Relaxed structures from a DFT study of interstitial H near the interface of Al2O3 on Si(001)

They can include metastable forms and reference structures, such as a clean host or a free molecule. Learned potentials proposed many of the starting structures, and made any amorphous part.

A periodic cell (Al54H5O93Si104, charge -1), relaxed in r2SCAN:
256
Lattice="10.8885 0 0 0 10.8885 0 0.0498 0.3116 31.9149" pbc="T T T"
O 1.423 4.249 0.044
O 4.013 7.112 0.101
Si 8.364 2.592 0.544
Si 0.218 5.312 0.526
Si 5.086 5.944 0.531
Si 5.988 10.441 0.5
Si 7.715 8.778 0.647
Si 10.684 0.454 0.677
Si 2.54 3.204 0.703
Si 3.027 8.274 0.719
Si 6.843 1.363 1.831
Si 1.356 6.987 1.801
Si 6.773 6.997 1.848
Si 9.537 4.19 1.871
Si 9.47 9.723 1.881
Si 1.405 1.569 1.963
Si 4.077 4.369 1.981
Si 4.288 9.702 2.004
Si 5.486 2.866 3.145
Si 2.812 0.177 3.235
Si 8.172 5.612 3.161
Si 0.005 8.34 3.167
Si 8.175 0.164 3.344
Si 10.862 2.88 3.32
Si 2.675 5.687 3.309
Si 5.51 8.294 3.381
Si 6.816 4.247 4.543
Si 1.378 9.705 4.55
Si 4.119 1.572 4.592
Si 1.34 4.282 4.64
Si 9.517 6.993 4.552
Si 9.524 1.534 4.682
Si 4.062 6.991 4.678
Si 6.843 9.678 4.707
Si 5.448 5.592 5.95
Si 0.028 0.158 5.962
Si 5.446 0.196 5.986
Si 2.728 2.91 5.959
Si 8.148 2.925 5.98
Si 10.859 5.653 5.964
Si 8.205 8.316 6.009
Si 2.7 8.371 5.984
Si 1.364 1.542 7.326
Si 4.08 4.263 7.324
Si 9.501 4.299 7.334
Si 1.338 7.006 7.339
Si 6.797 6.964 7.332
Si 4.06 9.728 7.339
Si 9.558 9.706 7.339
Si 6.797 1.561 7.353
Si 2.7 0.183 8.709
Si 8.182 0.187 8.682
Si 5.419 2.919 8.701
Si 10.872 2.922 8.663
Si 2.718 5.633 8.671
Si 8.14 5.63 8.722
Si 5.43 8.35 8.676
Si 10.881 8.361 8.717
Si 4.061 1.55 10.047
Si 1.346 4.278 10.028
Si 4.069 6.989 10.047
Si 6.807 9.713 10.032
Si 9.511 1.579 10.05
Si 6.764 4.277 10.08
Si 9.495 7.023 10.062
Si 1.331 9.722 10.089
Si 5.462 0.212 11.373
Si 10.851 0.224 11.43
Si 2.684 2.897 11.391
Si 8.113 2.905 11.426
Si 10.871 5.655 11.372
Si 2.701 8.334 11.409
Si 8.127 8.366 11.445
Si 5.427 5.658 11.45
Si 4.045 4.242 12.74
Si 9.467 4.332 12.703
Si 4.116 9.718 12.68
Si 6.763 1.542 12.833
Si 1.336 1.57 12.802
Si 1.318 6.988 12.776
Si 9.448 9.789 12.786
Si 6.789 7.008 12.856
Si 2.802 0.161 14.052
Si 10.77 2.978 14.057
Si 2.655 5.534 14.089
Si 5.398 8.427 14.148
Si 10.82 8.412 14.06
Si 5.393 2.931 14.169
Si 8.206 5.653 14.192
Si 8.069 0.188 14.264
Si 4.002 6.973 15.336
Si 1.389 9.728 15.349
Si 9.44 1.673 15.511
Si 1.198 4.275 15.479
Si 6.792 4.256 15.537
Si 9.583 7.075 15.501
Si 4.039 1.539 15.551
Si 6.685 9.717 15.709
Si 0.41 0.641 16.418
Si 2.087 2.344 16.559
Si 5.653 5.959 16.663
Si 2.481 8.14 16.682
Si 7.983 8.144 16.941
Si 7.922 2.758 17.029
Si 0.208 5.869 16.97
Si 5.546 0.472 17.08
O 6.849 6.957 17.245
O 1.227 7.228 17.226
O 6.938 1.401 17.494
H 9.794 5.681 17.723
H 0.129 0.319 17.849
H 4.93 5.42 17.835
O 3.533 8.656 17.802
O 2.26 2.323 18.229
O 1.037 5.035 18.218
O 8.564 8.756 18.328
O 8.258 3.314 18.487
O 5.198 0.369 18.73
Al 1.684 0.827 19.269
Al 1.21 3.583 19.286
O 1.567 10.004 19.285
Al 7.074 0.871 19.37
Al 3.789 8.239 19.451
O 8.838 0.594 19.567
O 5.487 7.577 19.618
O 0.425 2.022 19.708
Al 1.292 5.985 19.795
O 2.598 4.515 19.922
O 5.569 4.63 19.878
O 7.995 5.578 19.871
Al 8.713 9.609 19.873
Al 6.351 6.14 20.047
O 10.801 7.17 20.117
O 2.353 7.422 20.056
Al 7.621 3.748 20.153
Al 0.924 8.742 20.34
O 6.969 10.137 20.266
Al 4.503 0.199 20.425
O 6.62 2.226 20.356
O 2.957 1.038 20.515
O 0.236 4.65 20.505
Al 9.883 1.578 20.608
Al 4.087 4.369 20.706
Al 9.224 6.574 20.678
O 4.351 9.386 20.686
O 10.227 9.605 20.78
Al 6.088 8.716 20.942
O 8.153 8.068 21.048
O 9.098 3.088 21.166
O 4.23 2.966 21.734
O 6.205 6.559 21.81
O 5.305 0.664 21.957
O 10.645 0.904 22.047
Al 2.851 1.884 22.059
Al 5.935 2.426 22.12
O 6.984 4.003 22.09
Al 10.503 4.391 22.114
O 3.564 5.461 22.102
O 1.44 9.195 22.103
O 9.156 5.661 22.241
O 1.571 3.096 22.382
Al 10.698 10.007 22.495
O 6.293 9.097 22.724
Al 4.775 6.468 22.811
Al 8.278 8.4 22.847
Al 6.743 10.883 22.93
O 7.444 1.619 22.955
Al 8.397 3.079 22.973
Al 2.261 4.616 22.971
O 0.805 5.581 23.008
Al 7.314 5.537 23.096
O 10.066 8.273 23.155
O 2.22 0.868 23.334
O 4.056 7.96 23.266
O 8.419 10.166 23.261
O 10.137 3.148 23.444
Al 2.486 8.741 23.397
Al 0.476 1.784 23.503
Al 0.083 6.952 23.908
O 5.388 2.699 24.023
O 7.74 7.123 23.95
O 5.587 5.561 24.053
O 10.817 10.782 24.247
O 8.03 4.315 24.317
Al 5.035 9.158 24.281
O 3.055 4.092 24.443
O 5.796 10.789 24.52
O 1.527 7.803 24.559
Al 4.824 4.181 24.72
O 3.243 9.726 24.735
Al 9.203 10.44 24.841
Al 2.18 0.414 25.085
Al 5.127 1.382 25.114
O 1.084 2.03 25.302
O 10.33 6.131 25.334
Al 8.938 5.053 25.583
Al 7.463 7.656 25.623
O 5.774 8.263 25.639
O 3.49 1.534 25.7
O 8.624 9.011 25.721
Al 2.372 3.123 25.85
O 8.604 0.57 26.19
Al 2.061 8.426 26.177
O 7.789 6.09 26.441
O 1.481 10.202 26.442
O 4.555 4.318 26.499
O 5.913 1.969 26.597
O 1.908 4.886 26.576
O 3.527 7.419 26.746
O 9.934 4.221 26.809
Al 0.342 5.739 26.903
Al 3.461 5.686 27.058
Al 7.41 1.346 27.183
O 0.856 7.513 27.172
Al 5.245 8.098 27.409
Al 8.278 9.735 27.371
Al 4.774 2.846 27.692
O 2.784 2.867 27.729
O 7.284 8.283 27.695
Al 0.451 10.859 27.735
Al 9.719 2.977 27.983
O 9.988 9.716 27.968
O 8.008 2.649 28.155
Al 7.661 6.585 28.162
O 7.109 10.876 28.24
O 10.652 1.517 28.327
O 5.696 6.523 28.251
O 4.727 9.422 28.356
O 9.48 6.889 28.521
Al 10.699 8.122 28.475
O 0.556 5.232 28.681
O 4.466 1.343 28.793
Al 1.947 4.191 28.829
O 3.364 5.266 28.841
O 1.825 10.94 28.939
Al 2.738 1.535 28.958
O 5.645 3.766 28.965
Al 5.492 10.742 29.118
O 7.997 5.224 29.285
Al 5.045 5.391 29.418
Al 7.333 3.632 29.513
Al 9.85 5.413 29.606
O 9.932 3.516 29.673
O 1.673 2.7 29.878
O 0.609 8.566 29.89
Al 10.879 2.083 30.175
Al 1.409 9.949 30.379
O 5.708 10.903 30.84
O 0.393 0.437 31.027
O 5.535 5.58 31.04
O 7.546 3.16 31.139
O 10.289 6.029 31.16
H 8.178 8.709 31.176
H 3.41 2.885 31.546
O 2.627 9.652 31.511
O 9.787 2.003 31.879

A periodic cell (Al54H5O93Si104, charge +1), relaxed in r2SCAN:
256
Lattice="10.8885 0 0 0 10.8885 0 0.0498 0.3116 31.9149" pbc="T T T"
O 1.444 4.217 0.029
O 4.013 7.065 0.104
Si 8.353 2.562 0.54
Si 0.232 5.274 0.526
Si 5.092 5.9 0.529
Si 5.984 10.411 0.492
Si 7.71 8.737 0.638
Si 10.68 0.421 0.672
Si 2.548 3.159 0.705
Si 3.026 8.232 0.711
Si 6.849 1.316 1.836
Si 1.368 6.938 1.811
Si 6.782 6.949 1.847
Si 9.549 4.142 1.87
Si 9.475 9.671 1.873
Si 1.408 1.522 1.965
Si 4.092 4.316 1.981
Si 4.292 9.654 2.002
Si 2.815 0.121 3.24
Si 5.493 2.807 3.154
Si 8.182 5.558 3.165
Si 0.008 8.283 3.174
Si 8.185 0.106 3.344
Si 10.869 2.827 3.326
Si 2.689 5.629 3.313
Si 5.515 8.239 3.38
Si 4.132 1.503 4.604
Si 1.362 4.215 4.646
Si 6.834 4.181 4.551
Si 9.534 6.923 4.566
Si 1.39 9.636 4.56
Si 9.54 1.466 4.687
Si 4.08 6.924 4.684
Si 6.859 9.611 4.709
Si 0.041 0.086 5.974
Si 5.463 0.12 5.997
Si 2.743 2.837 5.973
Si 8.164 2.849 5.99
Si 5.464 5.52 5.958
Si 10.883 5.573 5.978
Si 8.217 8.245 6.019
Si 2.715 8.293 5.995
Si 1.387 1.456 7.34
Si 4.105 4.182 7.337
Si 9.535 4.201 7.349
Si 6.818 6.88 7.344
Si 6.822 1.477 7.369
Si 1.363 6.918 7.361
Si 4.085 9.64 7.351
Si 9.576 9.624 7.354
Si 2.724 0.091 8.719
Si 8.2 0.094 8.709
Si 5.444 2.833 8.716
Si 10.892 2.81 8.698
Si 2.744 5.535 8.7
Si 8.178 5.542 8.72
Si 0.015 8.276 8.732
Si 5.451 8.257 8.697
Si 4.091 1.449 10.056
Si 9.545 1.448 10.103
Si 1.374 4.164 10.056
Si 6.823 4.179 10.077
Si 4.1 6.89 10.078
Si 9.52 6.931 10.075
Si 1.364 9.625 10.107
Si 6.825 9.615 10.063
Si 5.476 0.113 11.403
Si 2.708 2.761 11.418
Si 8.145 2.796 11.449
Si 5.502 5.558 11.447
Si 10.897 5.558 11.378
Si 2.727 8.243 11.437
Si 8.153 8.262 11.474
Si 10.885 10.964 11.5
Si 4.144 4.103 12.685
Si 9.511 4.228 12.712
Si 4.129 9.624 12.726
Si 1.344 6.878 12.791
Si 1.379 1.419 12.867
Si 6.804 1.42 12.855
Si 6.821 6.921 12.899
Si 9.482 9.615 12.877
Si 2.806 5.456 13.975
Si 10.818 2.879 14.064
Si 5.416 2.795 14.177
Si 8.219 5.505 14.211
Si 10.839 8.207 14.198
Si 5.428 8.361 14.196
Si 2.8 10.864 14.175
Si 8.119 10.972 14.302
Si 1.457 4.134 15.33
Si 4.036 6.867 15.341
Si 9.491 1.592 15.528
Si 6.795 4.146 15.531
Si 1.356 9.532 15.525
Si 4.077 1.417 15.592
Si 9.51 6.878 15.68
Si 6.722 9.646 15.769
Si 0.435 0.557 16.491
Si 2.146 2.252 16.6
Si 0.358 5.626 16.707
Si 5.645 5.825 16.666
Si 2.497 7.883 16.792
Si 7.98 2.717 17.012
Si 5.602 0.455 17.141
Si 7.914 8.047 17.067
O 6.793 6.84 17.347
O 1.402 6.696 17.54
O 6.975 1.428 17.559
H 4.861 5.226 17.758
H 0.086 0.368 17.928
O 10.849 4.445 17.9
O 3.515 8.509 17.855
H 9.875 4.202 18.107
O 2.214 2.393 18.266
O 8.461 3.443 18.392
O 8.51 8.72 18.407
O 5.202 0.411 18.782
Al 1.656 0.894 19.299
Al 1.062 3.645 19.28
O 1.598 10.069 19.272
Al 7.051 0.914 19.439
O 2.455 4.799 19.484
Al 3.8 8.321 19.533
O 8.818 0.653 19.579
O 5.507 7.709 19.613
O 0.386 2.067 19.749
O 5.403 4.819 19.787
O 7.995 5.657 19.83
Al 1.274 6.24 19.763
Al 8.696 9.65 19.92
Al 6.326 6.223 20.004
Al 7.757 3.834 20.145
O 10.762 7.348 20.053
O 2.336 7.587 20.176
O 6.672 2.393 20.262
O 0.18 4.882 20.348
O 6.98 10.197 20.327
Al 0.918 8.9 20.402
Al 4.443 0.277 20.471
Al 3.894 4.514 20.511
O 2.895 1.1 20.56
Al 9.864 1.583 20.661
Al 9.229 6.655 20.692
O 4.344 9.468 20.756
O 10.223 9.74 20.797
Al 6.092 8.767 20.989
O 9.19 3.183 21.139
O 8.177 8.14 21.086
O 4.169 3.108 21.563
O 6.193 6.682 21.767
O 5.347 0.809 21.89
O 3.483 5.603 21.935
Al 2.731 2.11 22.008
Al 5.91 2.583 22.032
O 1.554 3.45 22.009
O 7.016 4.119 22.002
Al 10.606 4.447 22.049
O 10.583 0.977 22.126
O 9.185 5.701 22.207
O 1.405 9.343 22.15
Al 10.626 10.08 22.55
Al 4.734 6.534 22.726
O 6.294 9.196 22.744
O 7.473 1.743 22.866
Al 8.434 3.197 22.945
Al 2.247 4.794 22.917
Al 8.253 8.476 22.887
Al 6.762 11.008 22.89
O 0.798 5.742 22.957
Al 7.29 5.616 23.074
O 10.046 8.353 23.183
O 8.435 10.259 23.23
O 4.04 8.008 23.27
O 2.095 1.199 23.355
O 10.195 3.236 23.443
Al 2.491 8.834 23.397
Al 0.318 1.739 23.689
O 5.351 2.783 23.916
O 5.529 5.591 23.948
Al 0.073 7.044 23.942
O 7.704 7.177 23.95
Al 5.045 9.265 24.245
O 2.994 4.118 24.335
O 8.016 4.386 24.276
O 10.751 10.87 24.308
O 3.297 9.963 24.533
O 5.847 10.9 24.488
O 1.526 7.918 24.579
Al 4.758 4.237 24.661
Al 9.125 10.515 24.864
Al 2.235 0.523 25.083
Al 5.148 1.486 25.059
O 10.307 6.174 25.326
O 1.042 2.059 25.429
Al 8.911 5.098 25.575
Al 7.408 7.703 25.64
O 5.725 8.341 25.626
O 3.513 1.664 25.675
O 8.551 9.077 25.695
Al 2.338 3.218 25.856
O 8.576 0.655 26.187
Al 1.986 8.425 26.249
O 4.475 4.362 26.436
O 7.748 6.12 26.425
O 1.535 10.228 26.411
O 5.917 2.069 26.547
O 1.877 4.964 26.474
O 3.481 7.468 26.749
O 9.893 4.247 26.799
Al 0.306 5.738 26.904
Al 3.403 5.728 27.058
Al 7.374 1.4 27.187
O 0.794 7.517 27.19
Al 5.203 8.136 27.403
Al 8.242 9.77 27.373
O 2.746 2.935 27.746
Al 4.732 2.882 27.652
O 7.265 8.3 27.67
Al 0.456 10.886 27.705
O 9.974 9.741 27.913
Al 9.704 2.994 27.988
O 7.99 2.671 28.179
O 5.661 6.554 28.233
Al 7.63 6.595 28.16
O 7.067 10.905 28.212
O 10.637 1.526 28.327
O 4.694 9.447 28.362
O 9.446 6.894 28.528
Al 10.641 8.147 28.486
O 4.446 1.368 28.745
O 0.545 5.222 28.664
O 3.326 5.306 28.838
Al 2.718 1.557 28.944
O 5.61 3.799 28.924
Al 1.93 4.203 28.939
O 1.821 10.949 28.919
Al 5.461 10.769 29.116
O 7.97 5.233 29.285
Al 5.016 5.419 29.405
Al 7.287 3.649 29.524
Al 9.828 5.413 29.614
O 9.932 3.524 29.679
O 1.661 2.685 29.908
O 0.571 8.592 29.879
Al 10.855 2.07 30.18
Al 1.415 9.95 30.367
O 5.691 10.917 30.836
O 0.4 0.426 31.024
O 5.531 5.553 31.025
O 7.532 3.155 31.141
O 10.31 6.012 31.161
H 8.172 8.662 31.167
H 3.42 2.837 31.549
O 2.626 9.601 31.495
O 9.772 1.967 31.87

A periodic cell (Al54H5O93Si104, charge +1), relaxed in r2SCAN:
256
Lattice="10.8885 0 0 0 10.8885 0 0.0498 0.3116 31.9149" pbc="T T T"
O 1.469 4.245 -0.003
O 4.041 7.075 0.089
Si 8.365 2.568 0.54
Si 0.249 5.287 0.515
Si 5.113 5.905 0.524
Si 6.006 10.424 0.48
Si 7.735 8.751 0.62
Si 10.694 0.425 0.678
Si 2.57 3.182 0.678
Si 3.05 8.242 0.688
Si 6.867 1.324 1.833
Si 1.392 6.952 1.792
Si 6.811 6.959 1.825
Si 1.435 1.54 1.941
Si 9.575 4.149 1.858
Si 9.493 9.677 1.87
Si 4.109 4.328 1.973
Si 4.314 9.665 1.981
Si 5.516 2.822 3.141
Si 8.212 5.573 3.145
Si 2.844 0.14 3.216
Si 0.037 8.296 3.158
Si 8.209 0.118 3.336
Si 0.011 2.839 3.31
Si 2.711 5.646 3.299
Si 5.543 8.252 3.356
Si 6.864 4.197 4.529
Si 9.564 6.936 4.548
Si 1.422 9.654 4.535
Si 4.16 1.517 4.585
Si 1.388 4.23 4.629
Si 9.571 1.479 4.669
Si 4.112 6.94 4.661
Si 6.884 9.622 4.692
Si 5.498 5.539 5.934
Si 0.076 0.102 5.951
Si 5.493 0.136 5.976
Si 2.775 2.854 5.95
Si 8.198 2.867 5.966
Si 0.025 5.59 5.959
Si 2.751 8.315 5.968
Si 8.25 8.261 5.997
Si 1.421 1.474 7.316
Si 6.857 1.494 7.341
Si 4.14 4.199 7.308
Si 9.567 4.219 7.327
Si 1.403 6.938 7.329
Si 6.854 6.897 7.321
Si 9.613 9.641 7.326
Si 4.119 9.659 7.33
Si 2.761 0.114 8.695
Si 8.242 0.114 8.677
Si 0.043 2.833 8.671
Si 5.482 2.854 8.685
Si 2.784 5.559 8.666
Si 8.214 5.561 8.698
Si 0.059 8.295 8.699
Si 5.491 8.278 8.67
Si 4.131 1.475 10.026
Si 1.415 4.192 10.021
Si 4.145 6.906 10.047
Si 9.57 6.949 10.041
Si 6.873 9.635 10.029
Si 9.584 1.472 10.069
Si 6.856 4.198 10.05
Si 1.403 9.644 10.076
Si 5.529 0.142 11.361
Si 2.754 2.802 11.381
Si 8.186 2.821 11.415
Si 0.053 5.578 11.352
Si 5.543 5.578 11.425
Si 2.772 8.26 11.397
Si 8.21 8.282 11.432
Si 0.035 10.988 11.461
Si 4.18 4.134 12.676
Si 9.547 4.251 12.684
Si 4.191 9.638 12.664
Si 1.417 1.46 12.807
Si 6.848 1.451 12.822
Si 1.393 6.901 12.757
Si 9.522 9.644 12.84
Si 6.898 6.929 12.855
Si 10.839 2.888 14.028
Si 2.84 5.487 13.973
Si 10.889 8.238 14.146
Si 5.516 8.38 14.118
Si 2.864 10.915 14.074
Si 5.481 2.836 14.155
Si 8.275 5.519 14.208
Si 8.154 10.998 14.269
Si 1.452 4.151 15.302
Si 4.148 6.904 15.276
Si 1.439 9.593 15.403
Si 4.148 1.417 15.526
Si 9.511 1.612 15.513
Si 6.855 4.156 15.554
Si 9.592 6.908 15.648
Si 6.755 9.665 15.723
Si 0.481 0.568 16.404
Si 2.198 2.235 16.464
Si 2.646 8.018 16.65
Si 0.478 5.718 16.704
Si 5.719 5.871 16.66
Si 7.98 8.091 17
Si 5.604 0.422 17.133
Si 7.996 2.683 17.055
O 1.562 6.873 17.294
O 6.862 6.905 17.311
O 6.998 1.345 17.55
H 4.941 5.316 17.781
O 3.573 8.615 17.812
H 0.186 0.385 17.859
O 0.325 4.909 18.149
O 2.273 2.366 18.152
O 8.626 8.762 18.341
O 8.386 3.299 18.476
O 5.171 0.399 18.766
H 10.066 7.854 18.765
Al 1.175 3.581 18.981
Al 1.659 0.932 19.242
O 1.632 10.117 19.229
Al 7.053 0.872 19.449
Al 1.09 6.157 19.528
O 10.522 7.363 19.481
Al 3.728 8.265 19.481
O 2.334 4.736 19.64
O 5.42 7.626 19.636
O 8.824 0.596 19.676
O 0.389 2.15 19.654
O 5.264 4.801 19.826
O 7.909 5.562 19.863
O 2.154 7.553 20.037
Al 8.688 9.58 19.958
Al 7.743 3.753 20.145
Al 6.257 6.149 20.076
O 6.628 2.337 20.291
O 6.949 10.097 20.263
Al 4.387 0.266 20.445
Al 1.024 8.989 20.39
O 2.855 1.145 20.538
Al 9.886 1.64 20.633
Al 3.8 4.513 20.619
O 10.83 5.37 20.668
Al 9.264 6.419 20.694
O 4.247 9.442 20.702
O 10.273 9.601 20.781
Al 5.982 8.741 20.975
O 8.247 8.035 21.057
O 9.185 3.191 21.168
O 4.097 3.099 21.643
O 6.147 6.665 21.805
O 5.312 0.761 21.868
O 10.637 0.944 22.047
Al 2.637 2.124 22.012
O 6.955 4.066 22.043
O 3.408 5.624 22.014
Al 5.859 2.544 22.051
O 1.449 3.476 22.06
Al 10.55 4.475 22.196
O 1.439 9.341 22.15
O 9.029 5.653 22.341
Al 10.62 10.05 22.533
O 6.229 9.18 22.708
Al 4.703 6.515 22.783
Al 8.277 8.384 22.845
O 7.447 1.69 22.876
Al 6.732 10.962 22.872
Al 8.368 3.169 22.985
Al 2.187 4.79 22.994
Al 7.265 5.58 23.118
O 0.728 5.682 23.189
O 10.064 8.318 23.189
O 8.412 10.187 23.175
O 4.012 7.997 23.308
O 2.064 1.187 23.365
Al 2.479 8.837 23.441
O 10.12 3.167 23.495
Al 0.284 1.706 23.688
O 5.332 2.743 23.935
O 5.498 5.562 23.989
O 7.653 7.179 23.971
Al 0.047 7.057 24.058
O 7.956 4.337 24.348
Al 5.035 9.252 24.254
O 10.689 10.862 24.267
O 2.974 4.073 24.366
O 3.297 9.977 24.546
O 5.851 10.874 24.492
O 1.507 7.946 24.629
Al 4.738 4.195 24.686
Al 9.065 10.501 24.828
Al 2.233 0.528 25.099
Al 5.136 1.451 25.077
O 1.024 2.028 25.444
O 10.226 6.224 25.428
Al 8.863 5.085 25.622
O 5.702 8.337 25.647
O 3.505 1.652 25.706
Al 7.383 7.699 25.657
O 8.528 9.074 25.695
Al 2.303 3.207 25.883
O 8.555 0.65 26.167
Al 1.979 8.429 26.299
O 1.512 10.23 26.409
O 4.449 4.35 26.46
O 1.841 4.968 26.482
O 7.692 6.111 26.451
O 5.901 2.059 26.557
O 9.877 4.241 26.826
O 3.468 7.458 26.775
Al 0.273 5.743 26.953
Al 3.371 5.716 27.072
Al 7.367 1.399 27.182
O 0.796 7.522 27.241
Al 5.187 8.13 27.422
Al 8.229 9.768 27.37
Al 4.712 2.873 27.659
O 7.257 8.3 27.684
Al 0.432 10.887 27.701
O 2.711 2.931 27.762
O 9.957 9.737 27.921
Al 9.688 2.987 28.006
O 7.975 2.665 28.188
Al 7.609 6.594 28.18
O 7.056 10.905 28.206
O 10.617 1.519 28.34
O 5.649 6.56 28.265
O 4.677 9.45 28.369
O 9.438 6.878 28.528
Al 10.617 8.149 28.515
O 4.424 1.363 28.749
O 0.535 5.214 28.697
Al 2.696 1.544 28.949
O 5.594 3.789 28.932
O 3.309 5.296 28.855
O 1.799 10.934 28.913
Al 1.916 4.194 28.981
Al 5.454 10.771 29.114
O 7.957 5.228 29.3
Al 5.001 5.409 29.415
Al 7.269 3.644 29.533
Al 9.81 5.404 29.63
O 9.92 3.516 29.695
O 1.648 2.665 29.931
O 0.528 8.592 29.921
Al 10.841 2.058 30.191
Al 1.404 9.942 30.369
O 5.707 10.933 30.828
O 0.4 0.419 31.03
O 5.538 5.535 31.029
O 7.532 3.151 31.147
H 8.203 8.685 31.149
O 10.299 6.021 31.167
H 3.451 2.876 31.521
O 2.648 9.6 31.464
O 9.779 1.965 31.875
